DFT results

Within DFT-HSE06, the Ta interstitial (Ta_i) in alpha-quartz GeO2 (space group P3121, No. 152) (remark: a lower state may be missing; spin-orbit coupling matters here, and is left out; less sure for a partly filled d or f shell; the host's gap may be too narrow; the guest may have taken a host atom's site; this method missed its lab check) is found to have a (+3/+1) transition level above the valence band of 3.26 eV and a (+3/+1) transition level below the conduction band of 2.59 eV.